crystal  symmetry  case  functional  surface energy σ [J/m^2]
triclinic Y$_2$Cu(SO$_4$)$_2$(TeO$_3$)$_2$  P-1, triclinic  (011) surface, top layer half a plane of O, then half a plane of S$_2$O$_2$, O, half a plane of O and Y  r²SCAN  0.48
orthorhombic LuGa$_2$  Imma, orthorhombic  (011) surface, top layer Ga, then Ga and Lu  r²SCAN  1.13
Y4GeO8  Pnma  (100) surface, ending in 2 O over Y and Ge  r²SCAN  0.79
arsenopyrite-type RuSbS  -  (001) surface, top layer Sb, then S  r²SCAN  1.18
α-Ba$_2$ZrF$_8$  -  (011) surface, top layer F, then Ba, F, F and 2 F  r²SCAN  0.49
SmNiO3  Pnma  (121) surface, ending in O over 4 O and 2 Sm  r²SCAN  1.72
monoclinic Cu$_2$O  P2$_1$/m, monoclinic  (120) surface, top layer half a plane of Cu, then O  r²SCAN  0.75
Dy2O3  Ia-3  (111) surface, ending in 3 O over 3 O and 3 O  r²SCAN  1.11
L12 Ni$_3$Sn  -  (110) surface, top layer half a plane of NiSn, then 2 Ni  r²SCAN  1.95
Mg2Ni3Ga  R-3m  (0001) surface, ending in half a plane of Ga over Mg  r²SCAN  1.73
KBiP2S6  P21  (100) surface, ending in S over S  r²SCAN  0.16
monoclinic Fe$_6$Ge$_5$  C2/m, monoclinic  (021) surface, top layer 3 Ge, then 2 Fe  r²SCAN  1.19
monoclinic NbTe$_2$  C2/m, monoclinic  (10-1) surface, top layer Te, then Nb  r²SCAN+rVV10  0.44
tetragonal Na$_2$ZnV$_2$O$_7$  P-42$_1$m, tetragonal  (001) surface, top layer 2 Na, then 2 O  r²SCAN  0.28
spinel MnRh$_2$O$_4$  -  (100) surface, top layer half a plane of Mn, then 2 O  r²SCAN+U  1.60
CaCN2  Pnma  (010) surface, ending in CaCN2 over CaCN2  r²SCAN  0.76
tetragonal Eu$_3$Ag$_2$  P4/mbm, tetragonal  (310) surface, top layer Ag, then 2 Eu  r²SCAN  0.65
hexagonal Cs$_3$Cr$_2$Cl$_9$  P6$_3$/mmc, hexagonal  (0001) surface, top layer Cs, then 3 Cl  r²SCAN+U+rVV10  0.19
Ag2SO3  P21/c  (001) surface, ending in O over Ag  r²SCAN  0.37
Sc2SiS  Cmcm  (001) surface, ending in Sc2SiS over Sc2SiS  r²SCAN  1.27
trigonal HfCu$_2$P$_2$  P-3m1, trigonal  (10-11) surface, top layer Cu, then P  r²SCAN  0.74
Hf2GaSb3  P-4m2  (100) surface, ending in half a plane of HfSb2 over HfGaSb  r²SCAN  1.20
trigonal BaPt$_2$O$_6$  P-31m, trigonal  (10-11) surface, top layer 2 O, then Pt  r²SCAN  0.91
KCdZn2(BO3)2F  P-31c  (11-20) surface, ending in O over O  r²SCAN  0.91